Within r2SCAN+rVV10, BaMg2Sb2(0001) with a NbPd3(112) overlayer is found to have a shortest interatomic distance across the interface of 2.61 Å and an interface dipole of 1.73 eV.
Within r2SCAN+rVV10, MgGeN2(010) with a TaSb2(001) overlayer is found to have a shortest interatomic distance across the interface of 1.94 Å and an interface dipole of -0.219 eV.
Within r2SCAN+rVV10, SrMg2As2(0001) with an Al(111) overlayer, coincidence cell 2 is found to have a shortest interatomic distance across the interface of 2.58 Å and an interface dipole of 0.679 eV.
Within r2SCAN+rVV10, RbHoS2(0001) with an Au(111) overlayer, coincidence cell 2 is found to have a shortest interatomic distance across the interface of 3.43 Å and an interface dipole of 3.31 eV.
Pm-3m YbPd(110) on F-43m InAs(110) was studied in r2SCAN+rVV10, where its shortest interatomic distance across the interface equals 2.54 Å and its interface dipole equals -1.08 eV.
Within r2SCAN+rVV10, polar orthorhombic ZrO2(210) with a TaO2(101) overlayer, coincidence cell 2 is found to have a shortest interatomic distance across the interface of 2.03 Å and an interface dipole of 0.0959 eV.
SiO2(001) [I-42d] with a Ti4O5(001) overlayer was studied in r2SCAN+rVV10, where its shortest interatomic distance across the interface equals 1.87 Å and its interface dipole equals -6.10 eV.
P-6m2 MoP(10-10) on I4/mmm Ca4As2O(001) was studied in r2SCAN+rVV10, where its shortest interatomic distance across the interface equals 2.72 Å and its interface dipole equals 2.08 eV.